Simulation summary

[ωB97M-V/SMD//B3LYP-D4] intermediate in the aqueous cleavage of the Si-P bond of SiH2(OH)-PH2 (a cluster model of phosphorus-doped silicon) by HF2⁻, 3 further explicit waters, etchant at 1 mol/L, associative path; at this point: adduct: Wiberg bond index of the Si–P bond to the leaving group = 0.91, IAO partial charge of the central Si = 1.06 e, IAO charge q(P) of the leaving atom = -0.22 e, WBI(Si–F, new bond) = 0.43
[DFT-r2SCAN] baddeleyite-type HfO₂, hydrogen interstitial next to aluminum incorporated on the hafnium sublattice, energetically preferred configuration in each charge state (remark: not checked against measurements): trap level Et − Ev (2−/0) = 3.61 eV, dε(0/-2)/dP, referenced to the VBM = 8 meV/GPa, pressure derivative of the (0/-2) level depth below the conduction-band minimum = -2 meV/GPa
[DD-PBE0] O_i in a-Ga₂O₃, at a site where it relaxes in charge state 0 to a peroxide ion, with O–Ga bonds of 1.89 and 2.02 Å on one O and 1.88 and 2.05 Å on the other (remark: a learned potential made the glass; not checked against measurements, and a related check on crystals missed; a single hole may be bound too weakly; one site in one model): trap depth Ec − Et (−/0) = 1.70 eV, trap depth Ec − Et (2−/−) = 2.85 eV, trap level Et − Ev (−/0) = 3.03 eV, trap level Et − Ev (2−/−) = 1.88 eV
[HSE06 + Boltzmann transport with a constant relaxation time] B₄Os₅Sc₂ (space group Pbam, orthorhombic), r²SCAN geometry, c < a < b setting (remark: the same calculation in r2SCAN missed its lab check on Hall coefficients for a constant mean free path; its Fermi surface is small, so slight doping could change this greatly; so anisotropic that a polycrystal's value can lie far from the mean): ordinary low-field Hall coefficient RH for B ∥ a at 295 K (negative for electrons) = 23.5 ×10⁻¹⁰ m³/C, ordinary low-field Hall coefficient RH for B ∥ b at 295 K (negative for electrons) = -153 ×10⁻¹⁰ m³/C, normal Hall coefficient at 295 K in a weak magnetic field parallel to c (negative for n-type conduction) = -30.6 ×10⁻¹⁰ m³/C, ordinary Hall effect (OHE) coefficient averaged over orientations at 295 K (weak field, negative for electrons) = -53.3 ×10⁻¹⁰ m³/C
[ωB97M-V//ωB97X-D3(BJ)] gaseous AlMe(OMe)2, name: dimethoxo(methyl)aluminium (remark: not checked against measurements): ionization energy without geometry relaxation = 10.14 eV, IE_ad = 9.48 eV
[DFT-HSE06] bixbyite In2O3 (space group Ia-3), Zn on In's site, charge +1, spin 1, on the In site with 6 O at a mean 2.19 Å, about C2 symmetry, nucleus: In with 6 O at 2.12 to 2.27 Å, 2.27 Å from the atom with the most spin, mean of 2 alike (remark: a lower, rearranged state exists; the isotropic part lacks core polarization): ¹¹⁵In hyperfine A-tensor eigenvalue with the smallest absolute value = -24.9 MHz, indium-115 hyperfine tensor eigenvalue with the second-largest absolute value = -25.9 MHz, largest-magnitude principal value of the ¹¹⁵In hyperfine tensor = -28.6 MHz
[optB86b-vdW on r²SCAN geometries] Si₂W (space group I4/mmm, tetragonal), aluminum hopping between interstitial positions (remark: not checked against measurements; may not be converged with the cell's size): dissolution energy of Al at the rate-limiting saddle point (reference: bulk aluminum) = 6.51 eV
[PBEsol ΔSCF on r²SCAN+rVV10 geometries] clean NiSi(010) surface (indexed in Pnma with b as the shortest axis), surface Ni atom (bonded to H and 5 Si, and to Si of the adsorbate; 0.2 Å above the adsorbate-free surface's top heavy atom) beside intact adsorbed SiH3(NiPr2), adsorption density 0.89 nm⁻² (remark: its lab check passed, but had no case like this; the thin slab distorts; the surface is metastable, as it has a lower form; its calibration, in a metal, may not carry over): Ni 2p3/2 core-level binding energy relative to EF (calibrated against one experimental peak) = 853.24 eV
[r²SCAN+rVV10] bare anatase TiO₂(101) surface, etch step *Ti + *OH + HF(g) → *Ti-F + H2O(g) (HF turning OH into H2O; once the site has reacted with 1 HF), periodic surface cell, 1.16 nm² in area: titanium-fluorine distance in the transition-state geometry, for the bond that forms = 2.14 angstrom, oxygen-hydrogen distance in the transition-state geometry, for the bond that forms = 1.43 angstrom, F-H separation at the saddle point (bond broken in the reaction) = 1.01 angstrom, O-Ti interatomic distance at the saddle point, shorter of two bonds the reaction breaks = 2.08 angstrom, r‡(O-Ti), longer of two cleaved bonds = 2.22 angstrom, lower bound on the imaginary frequency of the first-order saddle point = 133 1/cm
[RPBE//rev-vdW-DF2] reaction Mo(OH)* + H* → Mo* + H2O* on Mo/Si-terminated tetragonal MoSi2(110) (remark: this method puts whole depositions too far uphill): reaction energy for separately adsorbed reactants and products = 1.08 eV
[CCSD(T)//ωB97X-D3(BJ)] cleavage of the Al(OH₂)–Cl bond in gas-phase AlCl(OH₂) (remark: not checked against measurements; a structure keeps a stray imaginary mode): bond dissociation energy at 0 K = 5.13 eV
[optB88-vdW//PBE0-D3(BJ)] the gas-phase reaction CH3NCO → CH3N + CO (remark: not checked against measurements): molar enthalpy of reaction at 298 K = 339.5 kJ/mol